Computed values

Compound, Symmetry, Case, Theory, Remark, Result
wurtzite ZnO, P63mc, self-trapped electron, r2SCAN, no self-trapped carrier was found, self-trapping energy 0.00 eV
Ag3 Cu1 In4 Te8, P4̄, "(001) surface, top layer half a plane of AgIn, then 2 Te, AgIn, 2 Te and CuIn, from the bulk band edges", HSE06, -, ionization energy 5.16 eV
GaAl3N4, Pmn21, "(110) surface, ending in GaN over AlN, from the bulk band edges", r2SCAN, -, ionization energy 6.24 eV
monoclinic Ba₂TiO₄, -, Ti-site Al (Al_Ti), HSE06, -, "zero-phonon energy for electron capture at a centre of charge 0 4.51 eV; lattice relaxation energy for electron capture by the 0 charge state 1.29 eV; average phonon energy for electron capture in charge state 0 50 meV; HR factor S, lower limit (e⁻ capture, charge state 0) 25.9; classical NMP barrier (e⁻ capture, initial charge state 0) 2.00 eV; photoluminescence peak energy for radiative recombination of a conduction-band electron with the defect in charge state 0 3.22 eV"
Ba1 La2 O5 Pt1, P4/mbm, "(100) surface, top layer La, then 2 O", r2SCAN, "The ionisation energy lies outside the usual range, so it may be wrong", displacement of surface lanthanum atoms away from the middle of the slab -0.41 Å
Pb2CdO2I2, C2/m, -, r²SCAN+rVV10, -, heat of formation -1.10 eV per atom
Na1 Rb1 S1, P4/nmm, S interstitial (Sᵢ), HSE06, -, (0/+2) transition level above the valence band 0.25 eV; (0/+2) transition level below the conduction band 3.22 eV; (-2/0) transition level above the valence band 3.39 eV; (-2/0) transition level below the conduction band 0.07 eV
Ba2 F2 Mn2 O1 Se2, I4/mmm, "(101) surface, top layer half a plane of MnO, then Ba", r2SCAN, -, surface energy σ 0.70 J m⁻²
B2 NiAl, Pm3̄m, dilute Si solute, r2SCAN, it replaces Al; with a chemical potential of -1.14 eV for the replaced atom, solution enthalpy referenced to the pure solute element -0.76 eV
Hf1 Pd1 Sb1, Pnma, "(100) surface, top layer Hf, then Pd", r2SCAN, -, azimuthally averaged tensile surface stress -1.9 N/m
Co1 Fe2 Ge1, F4̄3m, "(110) surface, top layer Co1 Fe2 Ge1, then Co1 Fe2 Ge1", r2SCAN, -, E_vac − EF 4.63 eV
Al1 Ca3 N3, P2₁/c, "Al antisite on the N site (Al_N), site 4e at 0.34 0.07 0.68", r²SCAN with HSE06 band edges, -, (+3/+4) transition level above the valence band 1.56 eV; (+3/+4) transition level below the conduction band 2.08 eV; (+1/+3) transition level above the valence band 2.22 eV; (+1/+3) transition level below the conduction band 1.42 eV; (-2/-1) double acceptor level above the valence band 2.94 eV; (-2/-1) double acceptor level below the conduction band 0.70 eV